Formula & Space group & Case & Theory & Remark & Result \\
\hline
OH-terminated amorphous SiO$_2$ (4.1 OH nm⁻²) & - & band of the N-C stretch of CH2 bonded to C and N (mixed with the N-C stretch of CH3 bonded to N; skeletal bend at Hf bonded to three N and O; one mode per cell) at the reacting site before the step O-H* + O-Hf(NEtMe)3* → (O)2Hf(NEtMe)2* + HNEtMe (earlier: Hf(NEtMe)4 binds at O-H and loses NEtMe as HNEtMe), 1.5 nm² per periodic cell & rev-vdW-DF2 & one small patch, and a learned potential made the glass & average length of the stretching bonds 1.464 Å \\
β-Ga$_2$O$_3$ & - & oxygen interstitial, lowest formation energy configuration for each q & HSE06 hybrid DFT & the supercell may bias an open shell's anisotropy; not checked against measurements & formation enthalpy change ΔH$_f$ of the defect (q = +1, E$_F$ = E$_{VBM}$) at -1.5% hydrostatic volumetric strain 162 meV; formation enthalpy change ΔH$_f$ of the defect (q = +1, E$_F$ = E$_{VBM}$) at +1.5% hydrostatic volumetric strain -158 meV; formation energy at -2% (001) biaxial strain relative to the unstrained crystal, charge state +1, Fermi level at the valence band maximum 309 meV; formation energy at +2% (001) biaxial strain relative to the unstrained crystal, charge state +1, Fermi level at the valence band maximum -167 meV; change in defect formation energy at -1% strain under uniaxial stress along [100], charge state +1, Fermi level at the VBM 20 meV; change in defect formation energy at +1% strain under uniaxial stress along [100], charge state +1, Fermi level at the VBM -18 meV \\
a-InGaZnO$_4$ with a surface OH coverage of 6.9 per nm² & - & reaction O-H* + Ru(EtCp)2 → O-Ru(EtCp)* + EtCpH (Ru(EtCp)2 = bis(ethylcyclopentadienyl)ruthenium), 1.16 nm² surface unit cell, gas-phase pressure of 10 Pa & transition-state theory on optB88-vdW//r2SCAN+rVV10 & r2SCAN+rVV10 missed its lab check on sticking probabilities; crowded by its periodic images; one patch of a glass that a learned potential made; the slab has a lower form & log10 of the net turnover frequency in s⁻¹ at 150 °C, neglecting competing reactions -13.4; log10 of the net turnover frequency in s⁻¹ at 250 °C, neglecting competing reactions -9.0; log10 of the net turnover frequency in s⁻¹ at 350 °C, neglecting competing reactions -6.8; log10 of the net turnover frequency in s⁻¹ at 450 °C, neglecting competing reactions -5.3 \\
surface reaction CHCHCHCCCHO_ads → CHCHCHCCCO_ads + H_ads on single-crystal Ru(10-11) & - & - & rev-vdW-DF2 & - & TS C···H distance (bond cleavage) 1.46 Å; magnitude of the imaginary vibrational wavenumber at the saddle point, slab kept rigid 568 cm⁻¹; net Bader charge of the adsorbate at the transition state -1.15 e; zero-point energy contribution to the forward activation barrier -0.17 eV \\
Pbcn ZrO$_2$ (111) slab in vacuum (3 cation layers) & - & Miller indices referred to a 5.0 × 5.6 × 5.2 Å cell, clean surface & r2SCAN+rVV10 & not checked against measurements; the Pbcn crystal isn't quite a minimum; the film left that phase as it relaxed, and what it became depends on the search & out-of-plane distance between metal-ion layers 1 and 2, numbered from each free surface and averaged over the two 2.862 Å \\
monoclinic HfO2 & P21/c & Mn on Hf's site, charge -1, spin 2, about C1 symmetry & r2SCAN on HSE06 geometries & - & total spin population on the Hf atoms 0.04 electrons; total spin population on the Mn atoms 3.79 electrons; total spin population on the O atoms 0.16 electrons \\
clean Si(111)-2×2 with adatoms & - & band of the symmetric Si-H stretch of SiH2 bonded to C and Si (one mode per cell) at the reacting site after the step SiH3CH3(g) → SiH2CH3* + H* (at an adatom and the nearest rest atom (bare Si and bare Si)), 1.5 nm² cell & DFT (PBEsol) & not checked against measurements; the product may have lower forms; rough, from few k-points & sum of the two in-plane components of the infrared intensity per cell 78 km/mol \\
cubic Mo & Im-3m & unsupported (111) film with a thickness of 0.18 nm, made, thickness 2 ML, temperature 300 K, current direction [1-21] & r2SCAN meta-GGA & not checked against measurements; magnetic here, unlike the bulk, perhaps spuriously; gapped, so only thermal carriers conduct and the value is very unsure & G$_{ball}$/W 0.000 G₀/nm; area-specific ballistic conductance G$_{bal}$/A 0.000 ×10¹⁵ S/m²; ballistic conductance per area normalized to the bulk value 0.000; σ/σ$_{bulk}$ in the constant relaxation time approximation with τ = τ$_{bulk}$ 0.000 \\
aqueous Si-O scission with the HF/H$_3$O⁺ pair as the etchant (Si(OSiH$_3$)$_2$F-OSiH$_3$ cluster for SiO$_2$) & - & microsolvated by 3 additional H2O, c(preassociated etchant) = 1 mol/L, associative path & r2SCAN-D4/SMD//B3LYP-D4 & this method missed its lab check; the change with temperature is unreliable & decadic logarithm of the Eyring–Polanyi rate per bond in s⁻¹ at 80 °C with the pre-formed etchant complex at 1 mol dm⁻³ 1.4 \\
dissociative electron attachment to gas-phase C$_6$F$_{12}$O yielding F⁻ and CF$_3$CF$_2$C(O)C(CF$_3$)$_2$ & - & parent molecule: perfluoro(2-methyl-3-pentanone) & B2GP-PLYP-D3(BJ)//ωB97X-D3(BJ) & not checked against measurements & 0 K thermochemical threshold energy 1.02 eV \\
amorphous In-Ga-Zn-O (In:Ga:Zn = 2:1:1) & - & Ga atom (bonded to 4 O; 3.90 Å from the defect) at an O vacancy (charge +2; the missing O was bonded to 3 In and 1 Zn; nearest metals In at 2.1 Å, In at 2.4 Å, Zn at 2.5 Å, In at 2.8 Å and Zn at 3.1 Å) & r2SCAN meta-GGA & not checked against measurements; a learned potential made the glass; includes a lasting rearrangement of the glass; without the cell's charged background, about 0.2 eV higher per unit of positive charge; with the core hole its sign may differ & Ga 1s binding energy shift without final-state effects, relative to the Ga average in the defect-free film -0.06 eV; initial-state gallium 1s core-electron binding energy minus that of the same atom without the defect 0.18 eV \\
a-TiO$_2$ with a surface OH coverage of 4.1 per nm² & - & reaction MoOF4 → MoOF3* + F*, in-plane cell area 1.46 nm² & r2SCAN+rVV10 & this method missed its lab check on barriers; a lower path may exist; one patch of a glass that a learned potential made & activation barrier from the adsorbed state 0.75 eV; ΔE$_{TS}$ (vs. separated reactants) -0.75 eV \\